Relaxed structures from a DFT study of interstitial O near the interface of SiO2 on the polar faces of 4H-SiC

They can include metastable forms and reference structures, such as a clean host or a free molecule. Learned potentials proposed many of the starting structures, and made any amorphous part.

A periodic cell (C182H16O127Si240, charge -2), relaxed in HSE06:
565
Lattice="10.6704 11.089 0 -11.524 11.089 0 -0.8096 0.6209 25.9901" pbc="T T T"
C 1.954 2.35 0.423
Si 0.584 3.677 0.489
C 4.063 4.658 0.527
C 3.615 15.726 0.517
C -1.247 3.049 0.563
C -6.587 12.728 0.645
C 2.73 18.718 0.643
C -4.947 6.865 0.721
C 6.144 6.872 0.731
C 3.157 7.627 0.683
C -2.829 9.037 0.719
C 8.26 9.044 0.724
C -8.797 10.582 0.748
C 4.498 12.716 0.663
C 0.528 16.399 0.742
C -1.884 6.034 0.779
C 0.172 8.29 0.847
C -5.802 9.823 0.792
C 5.291 9.814 0.807
C 2.306 10.559 0.787
C -0.685 11.211 0.792
C 10.409 11.241 0.752
C -3.568 12.139 0.76
C 7.484 12.112 0.765
C 1.45 13.476 0.783
C -1.518 14.15 0.815
C -4.497 14.991 0.804
C 6.567 14.985 0.816
C -2.35 17.17 0.823
C -0.255 19.4 0.815
C 1.054 5.357 0.96
Si 2.707 5.845 1.249
Si -7.943 14.01 1.173
Si 3.195 13.986 1.244
Si 2.313 16.948 1.183
Si -3.214 7.299 1.328
Si -6.226 8.091 1.341
Si -4.071 10.328 1.288
Si 7.013 10.333 1.303
Si -10.079 11.853 1.326
Si -5.805 16.228 1.317
Si 5.293 16.223 1.314
Si 1.459 19.937 1.344
Si -1.466 1.444 1.446
Si -2.359 4.307 1.357
Si -0.166 6.522 1.44
Si 4.854 8.088 1.36
Si 1.879 8.81 1.376
Si -1.115 9.495 1.399
Si 4.022 11.041 1.38
Si -7.081 11.058 1.355
Si 1.025 11.753 1.4
Si -4.941 13.273 1.362
Si 6.155 13.267 1.387
Si 0.172 14.676 1.405
Si -2.796 15.421 1.408
Si -0.663 17.695 1.446
Si -3.684 18.426 1.365
Si -1.549 20.632 1.376
Si -1.899 12.46 1.521
O 0.531 3.013 2.223
C -7.929 14.006 3.134
C 2.318 16.941 3.135
C 2.818 5.892 3.218
C -3.219 7.324 3.227
C -6.226 8.083 3.225
C 4.888 8.095 3.248
C -4.07 10.322 3.204
C 7.029 10.326 3.216
C -7.072 11.053 3.241
C -10.052 11.779 3.242
C -4.939 13.253 3.248
C 3.189 13.996 3.175
C -5.791 16.217 3.221
C 5.291 16.213 3.213
C -3.649 18.423 3.25
C 1.475 19.908 3.234
C -2.355 4.361 3.252
C -0.246 6.622 3.33
C 1.901 8.819 3.265
C -1.108 9.545 3.282
C 4.03 11.046 3.262
C 1.035 11.768 3.28
C 9.167 12.508 3.313
C 6.157 13.255 3.269
C 0.188 14.709 3.281
C -2.79 15.46 3.28
C -0.653 17.676 3.3
C -1.526 20.635 3.262
C -1.93 12.493 3.354
C 0.638 3.648 3.471
Si -3.651 5.598 3.841
Si -4.504 8.573 3.828
Si -8.358 12.294 3.842
Si -6.236 14.49 3.831
Si 1.912 15.224 3.828
Si 4.017 17.442 3.829
Si 0.208 1.912 3.931
Si 2.372 4.182 3.854
Si -0.664 4.897 3.909
Si 4.47 6.371 3.872
Si 1.495 7.074 3.869
Si -1.518 7.822 3.901
Si 6.593 8.592 3.85
Si -7.496 9.325 3.861
Si 3.603 9.315 3.882
Si 0.612 10.033 3.894
Si -10.475 10.058 3.863
Si -2.379 10.763 3.909
Si 8.726 10.788 3.888
Si -5.365 11.529 3.86
Si 5.74 11.531 3.875
Si 2.754 12.276 3.866
Si -0.222 12.994 3.933
Si -3.236 13.736 3.897
Si 7.879 13.738 3.89
Si 4.878 14.488 3.855
Si -1.082 15.948 3.899
Si -4.089 16.697 3.865
Si 1.067 18.178 3.85
Si -1.945 18.918 3.888
C -3.656 5.604 5.745
C -4.511 8.573 5.735
C -6.218 14.481 5.745
C 1.915 15.223 5.742
C 4.022 17.443 5.734
C 1.066 18.172 5.749
C 0.189 1.874 5.831
C 2.354 4.143 5.772
C -0.661 4.867 5.798
C 4.472 6.363 5.772
C 1.492 7.086 5.775
C -1.524 7.826 5.791
C 6.592 8.579 5.752
C -7.493 9.316 5.76
C 3.607 9.314 5.78
C 0.616 10.041 5.792
C -2.38 10.768 5.791
C 8.72 10.768 5.779
C -5.36 11.515 5.756
C 5.739 11.516 5.769
C -8.347 12.277 5.76
C 2.754 12.272 5.772
C -0.23 12.997 5.807
C -3.232 13.733 5.78
C 7.871 13.731 5.78
C 4.881 14.481 5.757
C -1.082 15.949 5.779
C -4.079 16.696 5.759
C -1.94 18.91 5.774
C 0.196 21.127 5.77
Si 0.637 3.625 6.373
Si -2.368 4.371 6.375
Si 2.768 5.858 6.397
Si -0.22 6.591 6.378
Si -3.236 7.336 6.362
Si -6.215 8.078 6.365
Si 4.89 8.081 6.388
Si -9.193 8.81 6.382
Si 1.905 8.805 6.398
Si -1.093 9.542 6.406
Si -4.088 10.285 6.392
Si 7.017 10.29 6.397
Si -7.069 11.041 6.383
Si 4.035 11.035 6.397
Si -10.048 11.763 6.407
Si 1.052 11.765 6.409
Si -1.951 12.494 6.388
Si 9.152 12.489 6.395
Si -4.947 13.237 6.373
Si 6.161 13.238 6.378
Si -7.915 13.993 6.393
Si 3.185 13.99 6.391
Si 0.212 14.727 6.383
Si -2.798 15.461 6.375
Si -5.792 16.209 6.369
Si 5.304 16.211 6.358
Si 2.334 16.943 6.381
Si -0.644 17.681 6.368
Si -3.659 18.429 6.364
Si -1.513 20.637 6.39
C -5.372 5.121 8.246
C -3.24 7.339 8.243
C -0.638 17.68 8.248
C -3.661 18.431 8.243
C 0.644 3.635 8.264
C -2.37 4.365 8.26
C 2.762 5.854 8.299
C -0.213 6.594 8.26
C -6.212 8.073 8.266
C 4.889 8.078 8.283
C -9.19 8.805 8.279
C 1.907 8.808 8.293
C -1.087 9.546 8.293
C -4.086 10.287 8.289
C 7.014 10.291 8.294
C -7.064 11.029 8.287
C 4.034 11.031 8.297
C -10.041 11.763 8.303
C 1.051 11.769 8.302
C -1.948 12.489 8.263
C 9.143 12.487 8.271
C -4.944 13.222 8.261
C 6.152 13.225 8.267
C -7.908 13.98 8.296
C 3.185 13.983 8.293
C 0.218 14.726 8.264
C -2.792 15.454 8.257
C -5.794 16.205 8.255
C 2.331 16.939 8.283
C -1.512 20.635 8.282
Si -1.056 3.113 8.849
Si -1.935 6.122 8.825
Si -1.483 14.202 8.85
Si -4.532 14.951 8.837
Si 6.564 14.955 8.837
Si -2.361 17.212 8.824
Si 1.053 5.353 8.911
Si -4.935 6.839 8.887
Si -7.91 7.574 8.912
Si 3.189 7.576 8.923
Si 0.198 8.309 8.905
Si -2.802 9.052 8.901
Si -5.791 9.792 8.917
Si 5.31 9.795 8.927
Si -8.765 10.53 8.915
Si 2.331 10.531 8.92
Si -11.761 11.276 8.907
Si -0.665 11.274 8.911
Si -3.651 12.014 8.912
Si 7.446 12.016 8.92
Si -6.642 12.747 8.939
Si 4.456 12.75 8.942
Si -9.615 13.497 8.924
Si 1.483 13.498 8.927
Si -7.49 15.704 8.92
Si 3.607 15.705 8.916
Si 0.626 16.444 8.909
Si -5.359 17.928 8.89
Si -0.229 19.4 8.896
Si -3.226 20.145 8.901
C -1.044 3.098 10.713
C -1.936 6.125 10.675
C -1.47 14.186 10.712
C -4.539 14.939 10.688
C 6.555 14.942 10.689
C -2.36 17.214 10.673
C 1.053 5.347 10.823
C -4.933 6.835 10.786
C -7.904 7.572 10.821
C 3.195 7.575 10.829
C 0.194 8.301 10.797
C -2.802 9.049 10.797
C -5.788 9.788 10.825
C 5.31 9.792 10.832
C -8.767 10.527 10.807
C 2.327 10.531 10.809
C -11.765 11.279 10.802
C -0.668 11.28 10.804
C -3.645 12.015 10.826
C 7.45 12.018 10.833
C -9.614 13.503 10.833
C 1.481 13.504 10.835
C -7.484 15.702 10.828
C 3.611 15.703 10.826
C 0.626 16.436 10.821
C -5.356 17.924 10.788
C -0.232 19.389 10.79
C -3.227 20.14 10.798
C -6.642 12.742 10.871
C 4.453 12.746 10.873
Si -2.365 4.358 11.089
Si -2.79 15.447 11.089
Si -5.326 5.097 11.387
Si -0.258 6.565 11.394
Si -3.216 7.302 11.383
Si -9.2 8.804 11.416
Si 1.897 8.804 11.419
Si -1.085 9.546 11.393
Si -4.077 10.283 11.435
Si 7.021 10.286 11.44
Si -10.051 11.769 11.405
Si 1.045 11.769 11.41
Si -4.917 13.256 11.448
Si -5.751 16.185 11.385
Si -0.683 17.655 11.392
Si -3.641 18.393 11.383
Si -1.51 20.637 11.392
Si -1.51 1.431 11.453
Si 0.604 3.626 11.454
Si 2.765 5.849 11.451
Si -6.197 8.064 11.46
Si 4.903 8.066 11.463
Si -7.075 11.001 11.479
Si 4.021 11.005 11.48
Si -1.937 12.518 11.453
Si 6.178 13.259 11.452
Si -7.921 13.993 11.497
Si 3.174 13.995 11.501
Si 0.177 14.715 11.456
Si 2.338 16.937 11.451
C -2.358 4.339 12.813
C -2.783 15.428 12.813
C -5.28 5.082 13.269
C -0.285 6.532 13.295
C -3.197 7.269 13.279
C -9.219 8.797 13.292
C 1.879 8.798 13.294
C -1.082 9.558 13.264
C -4.076 10.279 13.323
C 7.022 10.281 13.329
C -10.047 11.769 13.264
C 1.048 11.767 13.269
C -5.703 16.171 13.264
C -0.711 17.621 13.293
C -3.621 18.359 13.279
C -1.507 20.648 13.262
C -1.514 1.454 13.433
C 0.565 3.628 13.408
C 2.787 5.861 13.356
C -6.179 8.056 13.404
C 4.922 8.058 13.404
C -7.077 10.981 13.404
C 4.018 10.983 13.402
C -1.942 12.542 13.433
C -4.901 13.267 13.381
C 6.194 13.268 13.386
C 0.136 14.715 13.412
C 2.358 16.949 13.358
C -7.939 14.011 13.46
C 3.154 14.011 13.467
Si -0.903 4.794 13.84
Si -3.459 5.437 13.788
Si -1.502 7.813 13.84
Si -1.33 15.883 13.841
Si -3.885 16.527 13.786
Si -1.926 18.904 13.838
Si -2.741 2.883 13.872
Si -6.542 6.299 13.92
Si 4.558 6.3 13.914
Si 1.421 7.072 13.89
Si -10.479 10.048 13.879
Si 0.616 10.045 13.881
Si -2.369 10.773 13.928
Si 8.73 10.775 13.929
Si -3.168 13.972 13.871
Si 0.994 18.162 13.89
Si 0.226 1.875 13.99
Si 2.25 4.197 14.03
Si -4.434 8.526 13.953
Si 6.667 8.527 13.957
Si -7.542 9.215 14.032
Si 3.557 9.218 14.028
Si -5.352 11.517 13.959
Si 5.741 11.518 13.961
Si -8.362 12.237 13.96
Si 2.732 12.235 13.968
Si -0.202 12.961 13.995
Si -6.173 14.505 13.955
Si 4.921 14.505 13.96
Si 1.819 15.287 14.04
C -2.377 4.409 15.13
C -2.804 15.499 15.129
H 1.258 7.144 15.337
H 0.833 18.232 15.338
O 4.806 6.166 15.541
O -1.56 7.939 15.47
O -10.428 10.214 15.525
O 0.664 10.204 15.527
O -1.978 19.028 15.468
O 2.006 4.479 15.645
O -6.305 6.161 15.55
O -4.108 8.556 15.584
O 6.999 8.555 15.587
O 3.33 8.948 15.647
O -2.365 10.505 15.559
O 8.738 10.506 15.559
O -5.446 11.514 15.576
O 5.621 11.517 15.576
O -8.572 12.114 15.591
O 2.518 12.107 15.599
O -6.002 14.72 15.585
O 5.08 14.717 15.591
O 0.43 1.658 15.651
O -7.773 8.935 15.652
O 0.001 12.738 15.657
O 1.562 15.574 15.657
Si -2.613 8.993 16.121
Si -3.03 20.083 16.121
H -2.394 4.448 16.215
Si -9.997 11.631 16.216
Si 1.095 11.617 16.226
H -2.823 15.539 16.214
Si -6.326 16.008 16.508
Si 4.754 16.002 16.518
H -0.704 1.754 17.078
Si 2.413 5.137 17.073
O 2.452 6.749 17.062
Si -8.031 8.243 17.111
Si 3.088 8.241 17.1
Si -5.293 11.817 17.138
Si 5.789 11.814 17.138
H -1.119 12.849 17.07
Si 1.968 16.222 17.092
O 2.006 17.836 17.088
O -4.059 12.835 17.323
O 7.011 12.849 17.303
O -7.631 15.67 17.392
O 3.448 15.662 17.402
O -5.24 16.37 17.642
O -4.832 5.268 17.654
O -2.356 8.924 17.688
O -6.625 12.536 17.721
O -2.76 20.011 17.687
O -6.581 8.184 17.806
O 4.55 8.167 17.77
O 6.086 10.381 17.842
O -9.88 11.486 17.816
O 1.202 11.455 17.827
O 4.455 12.509 17.752
O -1.097 1.506 17.923
O -5.032 10.386 17.861
O -1.491 12.625 17.933
O -9.031 9.092 18.058
O 2.095 9.078 18.062
O 1.516 4.593 18.295
O 1.078 15.669 18.323
Si -2.903 13.216 18.385
Si 8.169 13.21 18.371
O -2.394 3.742 18.491
O -2.812 14.839 18.512
Si 5.588 9.049 18.62
Si -5.527 9.057 18.648
O -2.165 6.448 18.685
O -2.569 17.536 18.695
Si -2.719 7.955 18.925
Si -9.624 10.317 18.938
Si 1.472 10.282 18.948
Si -3.122 19.046 18.926
O -4.33 8.048 19.035
O -4.733 19.143 19.034
Si -6.956 13.297 19.116
Si 4.122 13.277 19.144
Si -5.215 5.008 19.249
O -8.51 13.696 19.227
Si -5.638 16.117 19.234
O 2.564 13.682 19.257
O 5.058 14.543 19.395
O -6.017 14.559 19.381
Si -2.397 5.038 19.467
Si -2.825 16.135 19.483
Si 1.905 3.707 19.61
Si 1.46 14.785 19.642
O 0.085 9.944 19.69
H -6.691 17.006 19.71
H 4.408 16.989 19.735
O -0.354 21.099 19.669
O -3.32 12.503 19.773
O 7.73 12.49 19.751
O 4.856 9.541 19.953
O -6.227 9.553 20.001
O 0.55 2.965 20.084
O -3.868 5.193 20.124
O -8.578 10.659 20.146
O -4.3 16.307 20.124
O 2.51 10.636 20.158
O 0.107 14.076 20.172
O -2.061 8.55 20.254
O -6.552 12.246 20.261
O 4.516 12.232 20.298
O -2.447 19.631 20.253
O -1.282 4.807 20.598
O -1.739 15.904 20.647
Si 4.058 10.734 20.667
Si -7.035 10.77 20.671
O 2.458 4.655 20.826
Si -1.002 9.611 20.847
Si -1.428 20.742 20.825
O 2.013 15.724 20.868
Si -0.477 3.536 21.213
O -1.829 10.924 21.31
O 9.218 10.919 21.303
Si -2.823 12.201 21.277
Si 8.237 12.212 21.259
Si -0.931 14.651 21.288
O -1.524 2.405 21.647
O -1.958 13.501 21.725
O 1.019 6.632 21.78
O 0.618 17.746 21.756
O -0.293 8.906 22.113
O -0.653 20.067 22.077
Si 1.67 5.195 22.156
O 4.541 10.611 22.202
O -6.587 10.706 22.223
O -4.152 11.981 22.188
O 6.904 12.009 22.173
Si 1.234 16.303 22.176
O 0.483 4.1 22.384
O -0.001 15.265 22.479
Si 0.128 7.51 22.816
Si -0.229 18.682 22.772
Si -5.457 11.531 23.065
Si 5.615 11.504 23.05
O -1.191 6.642 23.195
O -1.56 17.852 23.219
O 2.549 5.46 23.483
O 2.112 16.55 23.504
O 4.721 12.624 23.754
O -6.219 12.714 23.818
O -2.796 4.375 23.916
O 1.089 7.819 24.092
O -2.71 15.551 24.137
O 0.727 18.922 24.055
O -1.658 1.946 24.239
Si -1.685 5.574 24.33
O -6.047 6.006 24.322
O -7.165 8.214 24.3
O -4.41 8.233 24.333
O 3.877 8.153 24.315
O -8.842 10.065 24.31
O -4.947 10.631 24.289
O 6.176 10.661 24.289
O -11.13 11.406 24.318
O -8.783 12.575 24.293
O -1.776 13.133 24.346
O -7.413 14.789 24.256
O 3.697 14.775 24.259
O -6.456 17.083 24.333
O -4.888 19.342 24.317
O 2.295 10.054 24.353
O -2.405 10.4 24.36
O -0.019 11.269 24.361
O 2.198 12.639 24.398
O -2.794 21.407 24.374
Si -1.95 16.964 24.505
Si 3.25 16.249 24.628
Si -7.859 16.265 24.634
O -0.43 4.696 24.8
Si -8.68 8.541 24.784
Si 2.37 8.504 24.821
Si -7.4 13.284 24.75
Si 3.654 13.27 24.763
Si -2.632 3.079 24.921
Si -5.789 7.518 24.851
Si 5.279 7.515 24.858
Si -3.787 9.676 24.862
Si 7.305 9.669 24.861
Si -9.624 11.335 24.893
Si 1.48 11.298 24.937
Si -1.478 11.641 24.924
Si 9.568 11.662 24.882
Si -2.735 14.215 25.087
O -2.472 6.604 25.344
O 6.738 13.179 25.347
O -0.545 16.75 25.323
O -4.074 13.229 25.375
H -10.134 13.819 25.377
O -2.98 17.865 25.377
H -0.651 8.844 25.744
H -6.636 10.447 25.689
H 4.452 10.44 25.704
H 0.558 14.1 25.679
H -5.282 15.609 25.7
H 5.781 15.586 25.712
H -1.09 19.975 25.711
